First-principles data

crystal, symmetry, system, functional, result, observed
ordered Ga₀.₂₅Al₀.₇₅Sb, P3m1, "neutral V_Sb (site 1 of 4), simulation box of 32 atoms", DFT (r2SCAN), mean radial displacement of the defect's first coordination shell (positive outward) -0.137 Å; largest displacement magnitude among host-lattice atoms 0.709 Å, -
ordered In₀.₇₅Ga₀.₂₅Se₀.₇₅S₀.₂₅, Pmc2₁, "ultrathin sheet, 1L nanosheet", HSE06+D3, theoretical bandgap energy 2.43 eV, -
BaWN3, C2/m, "(001) surface, 12.4 Å film", DFT (r2SCAN), surface energy per unit area 1.06 J/m², -
I, P2/c, "neutral I interstitial, 32-atom cell", HSE06+D3(BJ), theoretical width of the largest electronic gap close to E_F 0.594 eV; highest spin magnetic moment among all atomic sites 0.205 μB, undoped I (Cmce): band gap 1.25 eV (bulk crystalline iodine)